Computed values

r2SCAN+DMFT at 600 K predicts that orthorhombic Sr₂Mn₂O₅ in Pbam, No. 55 (double counting: following, kelvin: 600) has a magnetic ions' share of the states at the poorer edge of the gap by DMFT, taken as 0 if there is no gap or a wide band sets it of 68 %.
PBEsol+DMFT at 600 K gives Mg3FeO4 in C2/m (double counting: following, kelvin: 600) a magnetic ions' share of the states at the poorer edge of the gap by DMFT, taken as 0 if there is no gap or a wide band sets it of 87 %.